DFT results

amorphous SiO2 with 4.1 OH per nm², surface O atom (bonded to H and Si, and to B of the adsorbate; donating an H bond to O; 0.2 Å below the adsorbate-free surface's top heavy atom) beside intact adsorbed BCl3, coverage 0.69 per nm² by r2SCAN+rVV10 (remark: one small patch, and a learned potential made the glass; the surface is metastable, as it has a lower form) → bond distance R(O–H) 1.08 Å, bond distance R(O–Si) 1.66 Å, length of the O-B bond to the adsorbed species 1.53 Å, hydrogen-bond distance from the donated H to the O acceptor 1.35 Å